Computed values

At the PBE+D3(BJ) level, As4S3Se3 (space group Cm) shows an electron effective mass m* of 0.17 m_e.
At the PBE+D3 level, Bi<sub>4</sub>Sb<sub>4</sub>S<sub>6</sub>Te<sub>3</sub>Se<sub>3</sub> (space group Pm, No. 6) (remark: doubtful: the gap is so narrow that the bands may be inverted) shows an electron effective mass m* of 0.20 m_e.
At the PBE+D3(BJ) level, WMo<sub>3</sub>S<sub>8</sub> (space group Cm, No. 8) shows an electron effective mass m* of 0.65 m_e.
At the r2SCAN+rVV10 level, MgSn4GeO6 (space group Pmm2) (remark: doubtful: the gap is so narrow that the bands may be inverted) shows an electron effective mass m* of 0.40 m_e.
At the DFT (PBEsol) level, Al<sub>2</sub>SbP (space group P-4m2, No. 115) shows an electron effective mass m* of 0.23 m_e.
According to DFT (LDA), a two-dimensional crystal of Hf<sub>2</sub>TiSnS<sub>8</sub> (space group Cm, No. 8) (2-layer-thick film) has an electron effective mass m* of 0.32 m_e.
At the optB88-vdW level, Cd<sub>3</sub>F<sub>2</sub>Cl<sub>4</sub> (space group I4/mmm, No. 139) shows an electron effective mass m* of 0.33 m_e.
According to rev-vdW-DF2, a two-dimensional crystal of ZnPS<sub>3</sub> (space group C2/m, No. 12) (2-layer-thick film) has an electron effective mass m* of 0.24 m_e.
At the DFT (PBEsol) level, TiNiSi (space group F-43m) shows an electron effective mass m* of 0.89 m_e.
According to DFT (r2SCAN), ordered Pb2SnSe0.5S0.5Te2 (space group Cm, monoclinic) has an electron effective mass m* of 0.18 m_e.
According to DFT (PBEsol), YPb<sub>2</sub>VO<sub>6</sub> (space group Amm2, No. 38) has an electron effective mass m* of 1.16 m_e.
At the DFT (LDA) level, Li<sub>4</sub>Cd<sub>2</sub>SiGeO<sub>8</sub> (space group C2, No. 5) shows an electron effective mass m* of 0.44 m_e.
According to PBE+D3, In4Al3GaO12 (space group R3) has an electron effective mass m* of 0.24 m_e.
At the PBE+D3(BJ) level, a sheet of Ti2CO2 (space group I-4m2) (1 layer) shows an electron effective mass m* of 0.49 m_e.
At the PBE+D3 level, a sheet of SnSSe (space group Pm) (2 layers) (remark: doubtful) shows an electron effective mass m* of 0.34 m_e.
According to DFT (r2SCAN), In<sub>2</sub>AlGa<sub>2</sub>As<sub>4</sub>Sb (space group Cm, No. 8) has an electron effective mass m* of 0.04 m_e.
According to vdW-DF-cx, a two-dimensional crystal of WMoS<sub>3</sub>Se (space group Cm, No. 8) (1 monolayer) has an electron effective mass m* of 0.46 m_e.
According to DFT (PBE), ZnSiN<sub>2</sub> (space group P3m1, No. 156) has an electron effective mass m* of 0.24 m_e.
According to DFT (LDA), As<sub>2</sub>SSeBrCl (space group Pm, No. 6) has an electron effective mass m* of 0.35 m_e.
At the DFT (r2SCAN) level, In<sub>5</sub>AlP<sub>6</sub> (space group Pmm2, No. 25) shows an electron effective mass m* of 0.11 m_e.
At the DFT (PBEsol) level, Na<sub>3</sub>LiNb<sub>4</sub>O<sub>12</sub> (space group R3, No. 146) shows an electron effective mass m* of 1.02 m_e.
According to DFT (LDA), Sb4SeS3I4 (space group Pm) has an electron effective mass m* of 0.38 m_e.
According to DFT (PBE), GaAlAsSb (space group R3m, No. 160) (remark: doubtful: the gap is so narrow that the bands may be inverted) has an electron effective mass m* of 0.05 m_e.
At the DFT (PBEsol) level, ReO3-type ScF<sub>3</sub> (remark: doubtful) shows an electron effective mass m* of 1.55 m_e.